First-principles data

| Compound | Symmetry | Case | Functional | Remark | Result |
|---|---|---|---|---|---|
| otherwise pristine 2×1-reconstructed silicon (001) surface | - | loss peak (mostly the Si-H stretch of SiH bonded to three Si) in the infrared difference spectrum (after less before, reacting groups only, field normal to the surface, 20 cm-1 line width) of the step H* + H* → H2(g) (at the two atoms of one dimer (Si-H and Si-H)), 2.4 nm² per periodic cell | r2SCAN+rVV10 | the product may have lower forms | harmonic wavenumber 2169 cm-1 |
| baddeleyite-type HfO2 | - | complex formed by a Si substitutional on Hf and a C substitutional on O (Si_Hf–C_O), charge +4, at a 3-fold site of O, C1 symmetry, local vibrational mode: the 3rd highest of 3 | PBEsol at r2SCAN's lattice | its lab check passed, but had no case like this; may lie within the host's longitudinal optical band | harmonic wavenumber 840 cm-1 |
| α-quartz SiO2 | P3221 | B on Si's site next to B on Si's site, charge -1, C1 symmetry, local vibrational mode: the highest of 3, in a phonon gap | HSE06 at r2SCAN's lattice | its lab check passed, but had no case like this | harmonic wavenumber 952 cm-1 |
| CdTe | - | complex formed by H at an interstitial site and an As substitutional on Te (H_i–As_Te), charge 0, C3v symmetry, local vibrational mode: the 2nd highest of 3, a bend or wag of H across its bond to As, 2-fold degenerate | PBEsol at r2SCAN's lattice | - | harmonic wavenumber (64-site cell, one k-point) 442 cm-1 |
| GaInO4Zn | P2/m | complex formed by a N substitutional on O and a N substitutional on O (N_O–N_O), Ga and Zn ordered in rows, charge -1, C1 symmetry, local vibrational mode: the highest of 2 | HSE06 at r2SCAN's lattice | its lab check passed, but had no case like this | harmonic wavenumber 774 cm-1 |
| gaseous LaHCl2⁺ | - | doublet, cation of: dichlorohydridolanthanum | ωB97X-D3(BJ) | - | harmonic wavenumber (mode 2 of 6 in ascending order) 76 cm-1; harmonic wavenumber (mode 3 of 6 in ascending order) 105 cm-1; harmonic wavenumber (mode 4 of 6 in ascending order) 397 cm-1; harmonic wavenumber (mode 5 of 6 in ascending order) 398 cm-1; harmonic wavenumber (mode 6 of 6 in ascending order) 581 cm-1 |
| gaseous ReI2 | - | name: rhenium diiodide | ωB97X-D3(BJ) | - | harmonic wavenumber (mode 1 of 4 in ascending order) 28 cm-1; harmonic wavenumber (mode 2 of 4 in ascending order) 28 cm-1; harmonic wavenumber (mode 3 of 4 in ascending order) 177 cm-1; harmonic wavenumber (mode 4 of 4 in ascending order) 250 cm-1 |
| hydroxyl-covered (0001) face of alpha-Al2O3 with 15.3 bridged OH groups/nm² | - | band of the bend of OH bonded to two Al (mixed with the bend of OH bonded to two Al and Hf; the lower in wavenumber of 2 such; one mode per cell) at the reacting site after the step O-H* + HfCl4 → O-HfCl3* + HCl, 1.4 nm² per periodic cell | r2SCAN+rVV10 | such values missed their lab check in r2SCAN+rVV10; the product may have lower forms | harmonic wavenumber 852 cm-1 |
| β-Si3N4(0001) functionalized with NH2 at 6.0/nm² and NH at 6.0/nm² | - | band of the bend of NH bonded to two Si (one mode per cell) at the reacting site after the step N-MoF5* + NH3 → N-MoF4(NH2)* + HF (earlier: MoF6 binds at N-H and loses F as HF; one surface proton had also moved), 1.5 nm² per periodic cell | rev-vdW-DF2 | such values missed their lab check in r2SCAN+rVV10; the product may have lower forms | harmonic wavenumber 1150 cm-1 |
| otherwise H-terminated Ge(110) | - | band of the wag of SiH2 bonded to Ge and Si (one mode per cell) at the reacting site after the step Si2H6(g) → Si2H5* + H* (at two bonded surface atoms (bare Ge and bare Ge)), 1.4 nm² per periodic cell | r2SCAN+rVV10 | the product may have lower forms | harmonic wavenumber 717 cm-1; harmonic wavenumber with D in place of H 545 cm-1 |
| hexagonal La2O3 | P-3m1 | complex formed by a N substitutional on O and a Ge substitutional on La (N_O–Ge_La), charge +2, at a 4-fold site of O, C1 symmetry, local vibrational mode: the 2nd highest of 3 found about its light atoms | HSE06 at r2SCAN's lattice | its lab check passed, but had no case like this; further local modes may be missing | harmonic wavenumber 685 cm-1 |
| clean AlAs(110) | - | gain peak (mostly the umbrella of CH3 bonded to C; the higher in wavenumber of 2 such) in the infrared difference spectrum (after less before, reacting groups only, field normal to the surface, 20 cm-1 line width) of the step AsH2C(CH3)3(g) → AsHC(CH3)3* + H* (at two bonded surface atoms (bare Al and bare As)), 1.4 nm² cell | r2SCAN+rVV10 | the product may have lower forms | harmonic wavenumber 1406 cm-1 |